{"formula": "RhAl intermetallic", "sg": "Pm-3m", "case": "point defect Ru_{Rh}", "xc": "r2SCAN + defect scattering theory", "remark": "not checked against measurements", "dρ_0/dc (c → 0) [μΩ cm per at.%]": 1.02}
{"formula": "Ag", "sg": "Fm-3m", "case": "point defect Al_{Ag}", "xc": "RPBE + defect scattering theory", "dρ_0/dc (c → 0) [μΩ cm per at.%]": 2.13}
{"formula": "CoSi2 (cobalt silicide)", "sg": "Fm-3m", "case": "point defect Al_{Co}", "xc": "r2SCAN + defect scattering theory", "remark": "not checked against measurements", "dρ_0/dc (c → 0) [μΩ cm per at.%]": 4.85}
{"formula": "RuAl intermetallic", "sg": "Pm-3m", "case": "point defect In_{Ru}", "xc": "LAK + defect scattering theory", "remark": "not checked against measurements", "dρ_0/dc (c → 0) [μΩ cm per at.%]": 6.13}
{"formula": "Al", "sg": "Fm-3m", "case": "point defect Sn_{Al}", "xc": "LAK + defect scattering theory", "dρ_0/dc (c → 0) [μΩ cm per at.%]": 0.384}
{"formula": "Ni5Al3", "sg": "Cmmm", "case": "Cl on Ni's site, the 4e Ni site, with the a axis shorter than b", "xc": "r2SCAN + defect scattering theory", "remark": "not checked against measurements", "orientationally averaged specific residual resistivity (dilute limit) [μΩ cm per at.%]": 44.7, "a-axis residual resistivity per atomic percent in the dilute limit [μΩ cm per at.%]": 35.3, "specific residual resistivity along the b axis (dilute limit) [μΩ cm per at.%]": 63.0, "c-axis residual resistivity per atomic percent in the dilute limit [μΩ cm per at.%]": 35.8}
{"formula": "CuAl intermetallic", "sg": "C2/m", "case": "nitrogen displaced off-center from the copper lattice site, Cu site, Wyckoff position 4i, nearest neighbor Al at 2.38 Å, β = 125°", "xc": "LAK + defect scattering theory", "remark": "not checked against measurements", "orientationally averaged specific residual resistivity (dilute limit) [μΩ cm per at.%]": 24.5}
{"formula": "CuAl2 intermetallic", "sg": "I4/mcm", "case": "point defect Mo_{Cu}", "xc": "LAK + defect scattering theory", "remark": "not checked against measurements", "orientationally averaged specific residual resistivity (dilute limit) [μΩ cm per at.%]": 18.8}